N3 O9 Y1 [P2$_{1}$/c, #14], negative charge carriers (e⁻) by HSE06 with spin–orbit coupling -> highest power factor over relaxation time (300 K) 4.8 ×10¹⁰ W/(m K² s), highest power factor over relaxation time (600 K) 7.2 ×10¹⁰ W/(m K² s), highest power factor over relaxation time (900 K) 7.6 ×10¹⁰ W/(m K² s)
h-BN [P63/mmc], holes by HSE06 with spin–orbit coupling -> highest power factor over relaxation time (300 K) 36 ×10¹⁰ W/(m K² s), highest power factor over relaxation time (600 K) 73 ×10¹⁰ W/(m K² s), highest power factor over relaxation time (900 K) 110 ×10¹⁰ W/(m K² s)
Ag2 Bi1 La1 S4 [P2/m, #10], negative charge carriers (e⁻) by HSE06 with spin–orbit coupling -> highest power factor over relaxation time (300 K) 8.9 ×10¹⁰ W/(m K² s), highest power factor over relaxation time (600 K) 22 ×10¹⁰ W/(m K² s), highest power factor over relaxation time (900 K) 34 ×10¹⁰ W/(m K² s)
BaNiN3 [C2/m], electrons by r2SCAN with spin–orbit coupling (remark: The undoped crystal's own electrons and holes change the coefficient by 10 μV/K or more up to 10¹⁹ per cm³ at 600 K and up to 10²⁰ at 900 K, and the second set's often at heavier doping and lower temperature too. Those values hang on the gap, and on giving electrons and holes the same relaxation time. r2SCAN usually makes a gap too narrow. HSE06 gives these bands a gap of 1.66 eV; The electrons are so heavy that they may hop rather than move in bands, which the calculation assumes) -> highest power factor over relaxation time (300 K) 7.9 ×10¹⁰ W/(m K² s), highest power factor over relaxation time (600 K) 9.0 ×10¹⁰ W/(m K² s), highest power factor over relaxation time (900 K) 8.1 ×10¹⁰ W/(m K² s)